First-principles data

monoclinic CsNbP2O8 (#12), (11-2) surface plane, terminated by 2 O, with O beneath by DFT (r2SCAN) → surface energy 0.6 J/m²
triclinic RuBaO4F (#2), (001) surface plane, terminated by 2 O, with Ru beneath, from the bulk band edges by hybrid DFT (HSE06) → ionization potential 6.6 eV
B2 GaCo, (111) surface plane, terminated by a half-occupied layer of Co, with Ga beneath by DFT (r2SCAN) → work function 4.5 eV
tetragonal SnGeO4 (#109), tin vacancy (VSn) by r²SCAN with HSE06 band edges → zero phonon line (electron capture at charge +1) 1.69 eV, relaxation energy (electron capture at charge +1) 0.69 eV, mean phonon energy (electron capture at charge +1) 73 meV, lower bound on the Huang Rhys factor (electron capture at charge +1) 9.4, classical barrier to nonradiative capture (electron capture at charge +1) 0.36 eV, emission peak if radiative (electron capture at charge +1) 1.00 eV
tetragonal WCuBa2O6 (#139), (112) surface plane, terminated by a half-occupied layer of O, with O and Ba2CuWO2 beneath, from the bulk band edges by hybrid DFT (HSE06) → ionization potential 7.0 eV
Cu3Au-type PbPt3 by DFT (r2SCAN) → nearest neighbours (Pt–Pb) 2.89 Å, nearest neighbours (Pt–Pt) 2.89 Å
monoclinic In2Ba3P4 (#15), native indium interstitial (In_i), optimal growth conditions for forming the defect by r²SCAN+rVV10 with HSE06 band edges (remark: further charges may be stable) → formation energy with Fermi level at valence band top (charge +3) -0.29 eV, formation energy with Fermi level at valence band top (charge +2) 0.39 eV, formation energy with Fermi level at valence band top (charge +1) 1.04 eV, formation energy with Fermi level at valence band top (charge 0) 2.44 eV, formation energy with Fermi level at valence band top (charge -1) 4.04 eV
EuAl2Ge2 (P-3m1), (10-10) surface, ending in AlGe over AlGe by DFT (r2SCAN) → work function 5.0 eV
cubic calcium difluoride, sodium–fluorine complex (Na_Ca–F_i) by hybrid DFT (HSE06) → binding energy (positive if they attract) (Na_Ca(0) + F_i(0) → Na_Ca–F_i(0)) 0.49 eV, binding energy (positive if they attract) (Na_Ca(-1) + F_i(0) → Na_Ca–F_i(-1)) 0.22 eV, binding energy (positive if they attract) (Na_Ca(-1) + F_i(-1) → Na_Ca–F_i(-2)) -0.38 eV
cubic Al3InP4 (#215), (110) surface plane, P-terminated, with 2 Al beneath, from the bulk band edges by DFT (r2SCAN) → ionization potential 5.9 eV
rutile germanium(IV) oxide, silicon–vacancy complex (SiGe–VO) by PBE0 → binding energy (positive if they attract) (Si_Ge(0) + v_O(+2) → Si_Ge–v_O(+2)) 0.25 eV, binding energy (positive if they attract) (Si_Ge(0) + v_O(0) → Si_Ge–v_O(0)) 0.12 eV
triclinic Zr3Lu4O12 (#1), native zirconium interstitial (Zr_i) by r²SCAN with HSE06 band edges → emission width at 300 K (hole capture at charge +3) 0.67 eV
orthorhombic La2CaO4 (#62), (100) surface plane, terminated by a half-occupied layer of Ca, with O beneath, from the bulk band edges by hybrid DFT (HSE06) → electron affinity 0.3 eV
trigonal SnHgSe (#156), (10-10) surface plane, terminated by a half-occupied layer of Sn, with Se beneath and, on the other side, terminated by a half-occupied layer of Sn, with Hg beneath by r²SCAN+rVV10 → mean surface energy 0.42 J/m², mean tensile surface stress averaged over directions 0.2 N/m
4H-barium rhodate (#194), (10-10) surface plane, terminated by 2 O, with BaRh2 beneath by DFT (r2SCAN) → work function 4.8 eV
rhombohedral Al8Sr14Ge3 (#148), (10-11) surface plane, terminated by SrAl (out of Sr3Al2), with Al beneath, from the bulk band edges by DFT (r2SCAN) → ionization potential 2.9 eV